Simulation summary

Formula & Space group & Case & Method & Remark & Binding energy E$_b$ between the vacancy and the S interstitial (zero-point vibrations omitted, positive if binding is favourable) [eV] & Energy released when the vacancy captures an interstitial S atom (positive if exothermic, with r²SCAN zero-point correction) [eV] \\
\hline
Ru2Al3 & I4/mmm & S trapped at a vacancy of Al, the lowest of the inequivalent Al sites, S next to 4 Ru and 5 Al & PBEsol on rescaled r2SCAN geometries & not checked against measurements & 4.80 & 4.82 \\
purple plague & Fm$\bar{3}$m & S bound to the Au vacancy, S next to 8 Al & PBEsol on rescaled r2SCAN geometries & not checked against measurements; the lowest interstitial has a host atom off its site, which may take a high barrier to reach; in the undisturbed crystal it would dissolve less, bind to vacancies more strongly and perhaps move faster & 3.08 & 3.10 \\